Calculated properties

Calculations on NbW2 intermetallic [No. 164] with MS-B86bl yield an electronic DOS in a window of about ±0.2 eV centered on the Fermi energy of 0.428 states/eV per atom.

Calculations on the L21 MgNi2Sb(110) surface (8.6 Å thick) with r²SCAN yield a surface formation energy of 0.80 J m-2.

Calculations on Cr2Rh intermetallic [No. 227] with HSE12 yield an electronic DOS in a window of about ±0.4 eV centered on the Fermi energy of 0.434 states/eV per atom.

With r²SCAN+rVV10, we obtain for a Mn_{Ti} center in TiTaCr4 intermetallic [No. 216] (site fraction 1/4) an electronic DOS in a window of about ±0.4 eV centered on the Fermi energy of 0.654 states/eV per atom, a spin polarization near the Fermi level of 14.99 %, a total spin moment per cell of 4.408 μ_B and a highest spin moment of any atom of 3.621 μ_B.